First-principles data

formula	system	method	remark	result
AbbA AcB-stacked antiparallel heterobilayer of CdCl2 on GaSe	stacking notation starts at the bottom, capitals mark anions, common in-plane lattice imposed on the layers	r2SCAN+rVV10	not checked against measurements	energy relative to AbbA BaC stacking 61.26 meV per unit cell; interlayer spacing between the facing atomic planes 3.808 Å; electrostatic potential step (vacuum above minus below) 13.2 mV
a bilayer of ZrSSe (Se-Zr-S from the bottom) on GaSe midway between AbbA BaC and AbbA CbA stacking	sites lettered from the bottom, anions in capitals, strained to a common lattice	HSE06-D3(BJ) on r2SCAN+rVV10 geometries	not checked against measurements; sensitive to the layer spacing, which this method didn't relax	energy relative to AbbA BaC stacking 9.72 meV per unit cell